Simulation summary

Q: What does ωB97X-D3(BJ) give for gaseous Sr(allyl) (name: (allyl)strontium)?
A: The shortest Sr-C distance (center to ligand) is 2.675 Å and the longest Sr-C distance (center to ligand) is 2.705 Å.

Q: What does PBE0-D3(BJ) give for gaseous Sr(MeCp)2?
A: The shortest Sr-C distance (centre to ligand) is 2.767 Å, the longest Sr-C distance (centre to ligand) is 2.779 Å, the intrinsic atomic orbital charge on the central Sr is 1.91 e and the Bader charge on the central Sr is 1.52 e.